At the r²SCAN level, a Ga atom (neighbours O at 1.86, 1.91, 1.98, 2.00 and 2.14 Å; nearest metal Ga at 2.81 Å; 3.72 Å from the defect) at an O vacancy (charge +2; the missing O was bonded to 1 In and 2 Ga; nearest metals Ga at 1.8 Å, In at 2.1 Å, Ga at 2.6 Å, Ga at 3.2 Å and In at 3.3 Å) in amorphous In-Ga oxide (In:Ga = 1:2) (remark: not checked against measurements; a learned potential made the glass; includes a lasting rearrangement of the glass; without the cell's charged background, about 0.2 eV higher per unit of positive charge; with the core hole its sign may differ) shows a Ga 1s BE shift (initial state only) vs. mean Ga BE of the defect-free film of 0.80 eV and a ΔE<sub>B</sub>(Ga 1s, initial state) with respect to the same site in the defect-free cell of 0.60 eV.
At the harmonic transition-state theory on RPBE//rev-vdW-DF2 level, the decomposition of Al(C<sub>2</sub>H<sub>5</sub>)<sub>3</sub>* to Al(C<sub>2</sub>H<sub>5</sub>)<sub>2</sub>* + C<sub>2</sub>H<sub>5</sub>* on amidinate-covered Al/Ni-terminated NiAl(110) at 0.6 iPr-amd/nm² (1.64 nm² cell, iPr-amd: N,N'-diisopropylacetamidinate) (remark: may be too fast, as any rise to the separated fragments isn't counted) shows a base-10 logarithm of the reaction probability per incident gas molecule at 300 °C, if not blocked by the layer of -11.5.
According to optB88-vdW//rev-vdW-DF2, the reaction Ir(C2H4)(Cp)* → Ir(C2H4)* + (Cp)* on Ir(100) (remark: the same calculation in rev-vdW-DF2 missed its lab check; an adsorbate's ring lies on the surface, and has nearly left its metal) has a reaction barrier measured from the adsorbed reactant of 0.62 eV.
According to LAK on r2SCAN geometries, an O atom (bonded to 1 In, 2 Ga and 1 Zn; to 2 Ga and 1 Zn without the defect; 2.47 Å from the defect) at an O vacancy with one H 2.2 Å away (charge -1; as H on metal; the missing O was bonded to 1 Ga and 2 Zn; the metals nearest to the vacant site are Zn at 1.6 Å, Ga at 1.7 Å, Zn at 1.7 Å, Zn at 2.7 Å and Zn at 3.3 Å) in amorphous InGaZnO4 (remark: such values missed their lab check; a learned potential made the glass; it may ionize in a larger cell; metals trap two of the electrons, and in HSE06 such forms are almost never as stable as charge +1) has a ¹⁷O quadrupole coupling constant (C_Q) of 4.21 MHz.
At the r2SCAN on r2SCAN+rVV10 geometries level, a surface Ge atom (bonded to H, Si and Ge, and to C of the adsorbate; 1.4 Å below the adsorbate-free surface's top heavy atom) beside reacted hexafluoroacetylacetone (enol) (inserted into a surface Ge-Si bond) on Si0.5Ge0.5(100), with OH on each dimer's Si and H on its Ge, on alternate sides of the row (coverage 0.82 per nm²) (remark: one random arrangement of the alloy; other products may be lower) shows a ground-state Bader charge of Ge of 0.48 e and a q<sub>Bader</sub>(Ge) with the core hole (hole charge included) of 0.18 e.
According to HSE06 on r2SCAN geometries (VASP), Li_i at the (0001) double Shockley stacking fault (2SSF) of type (6,2) in SiC (P6<sub>3</sub>mc, #186) (4H, Zhdanov sequence towards the Si face, q = +1) (remark: not checked against measurements; the roomier sites of the hexagonal layers at the fault's edges weren't tried; uncertain by about 0.01 eV from the potential step across the fault) has a fault segregation energy, minimum-energy site near the middle of the polar fault, negative for attraction, relative to the guest's lower-energy side of 0.009 eV.
At the r2SCAN+rVV10 level, I-covered Si(100) at 5.1 I atoms/nm², starting from the clean p(2×2) buckled-dimer surface (1.18 nm² surface cell) (remark: this method missed its lab check on level shifts) shows a change in vacuum level on surface modification, aligned to the potential in the slab interior of 0.13 eV.
According to r2SCAN with HSE06 band edges, iridium incorporated on the yttrium sublattice (Ir<sub>Y</sub>) in bixbyite Y<sub>2</sub>O<sub>3</sub> (site 8a, first coordination shell 6 × O, average site–O distance 2.28 Å) (remark: spin-orbit coupling matters here, and is left out; less sure for a partly filled d or f shell; an unsure finite-size correction; the carriers may be the host's own; a charge may not be stable; the host's gap may be too narrow) has a transition level ε(−3/−4) measured from the VBM of 5.13 eV and a transition level ε(−3/−4) measured down from the CBM of 0.53 eV.
At the r2SCAN ΔSCF on r2SCAN+rVV10 geometries level, an O atom (in CH3O; bonded to C, and to C of the surface) of reacted MeOH (split into CH3O (on C) and H (on C)) on bare diamond(100) with an (2×1) reconstruction of symmetric dimers (areal coverage of 0.99 per square nanometer) (remark: not checked against measurements; other products may be lower) shows an O 1s core-level shift (CLS) with respect to O bonded to H and C in gas-phase MeOH of -0.99 eV, an initial-state part of the O 1s shift (relative to O bonded to H and C in gaseous MeOH) of 1.57 eV and a final-state (screening) part of the O 1s shift (relative to O bonded to H and C in gaseous MeOH) of -2.56 eV.
At the r²SCAN level, the niobium–silicon complex (Nb<sub>Hf</sub>–Si<sub>Hf</sub>) in monoclinic HfO<sub>2</sub> (spin state with total moment 2 μB for defect charge -1 and 1 μB for defect charge -2, metastable form of the defect at charge -2) (remark: the host also self-traps holes; such energies were too low in their lab check) shows a vertical emission energy for radiative hole capture at charge state -2 of 3.82 eV.
According to ωB97M-V/SMD//B3LYP-D4, H<sub>3</sub>PO<sub>4</sub> attack on the Si-O bond of Si(OH)<sub>2</sub>-O in the Si(OH)<sub>2</sub>O(SiH<sub>2</sub>O)<sub>4</sub> ring, a cluster model of SiO<sub>2</sub>, in water with H<sub>3</sub>O⁺ present (3 additional explicit water molecules, 1 M preassociated etchant, associative pathway) (remark: this method missed its lab check) has an electronic energy of the reactant complex relative to the isolated reactants of -59.0 kJ/mol, an electronic energy of the Si–O bond-forming first transition state with respect to the separated reactants of -18.8 kJ/mol, an electronic energy of INT1 (adduct) relative to the isolated reactants of -26.9 kJ/mol, a second-step (H transfer) transition-state electronic energy relative to the reactants at infinite separation of -17.4 kJ/mol, an electronic energy of the second reaction intermediate (adduct) measured from the reactants at infinite separation of -21.8 kJ/mol and an electronic energy ΔE of the product complex referenced to the free reactants of -43.9 kJ/mol.
At the HSE06 on r2SCAN geometries level, an In atom (bonded to 5 O and 1 H; to 6 O without the defect; 2.22 Å from the defect) at an O vacancy holding two H (charge +2; as one H on metal and a hydroxyl; the missing O was bonded to 2 In and 1 Ga; nearest metals Ga at 1.8 Å, In at 2.3 Å, In at 2.9 Å, In at 3.7 Å and Ga at 3.7 Å) in amorphous In-Ga oxide (In:Ga = 1:1) (remark: such values missed their lab check, which had only other elements; a learned potential made the glass) shows a ¹¹⁵In quadrupolar coupling constant C_Q of -314 MHz.